{"compound": "Ta2Sn2S7Se", "space_group": "P3m1", "system": "+3% shear strain between [11-20] and [1-100]", "method": "HSE", "electronic density of states near the Fermi level (within about 0.4 eV) [states/eV per atom]": 0.254}
{"compound": "Co6Nb7", "space_group": "R-3m, #166", "system": "external pressure of 16 GPa", "method": "BEEF-vdW", "electronic density of states near the Fermi level (within about 0.4 eV) [states/eV per atom]": 1.006}
{"compound": "Hf6PtSn", "space_group": "P-3, #147", "method": "TM", "electronic density of states near the Fermi level (within about 0.4 eV) [states/eV per atom]": 0.864}
{"compound": "S4Sn3Te4V", "space_group": "C2, #5", "method": "r²SCAN", "electronic density of states near the Fermi level (within about 0.4 eV) [states/eV per atom]": 0.413, "spin polarisation near the Fermi level [%]": 23.93, "highest spin magnetic moment among all atomic sites [μB]": 1.395}
{"compound": "Hg6NbZr", "space_group": "Amm2, #38", "method": "r²SCAN", "electronic density of states near the Fermi level (within about 0.4 eV) [states/eV per atom]": 0.623}
{"compound": "BaMoO6W", "space_group": "P-31m, #162", "method": "GGA-PBEsol", "electronic density of states near the Fermi level (within about 0.4 eV) [states/eV per atom]": 0.536, "highest spin magnetic moment among all atomic sites [μB]": 1.039, "relative energy E_rel (reference: P312 ordering) [meV/atom]": 27.94}
{"compound": "FePt5", "space_group": "P4/mmm, #123", "system": "parallel spins", "method": "r²SCAN", "electronic density of states near the Fermi level (within about 0.4 eV) [states/eV per atom]": 1.087, "spin polarisation near the Fermi level [%]": -6.57, "highest spin magnetic moment among all atomic sites [μB]": 3.260}
{"compound": "HfScY2Zn12", "space_group": "P-6m2, #187", "method": "WC", "electronic density of states near the Fermi level (within about 0.4 eV) [states/eV per atom]": 0.459}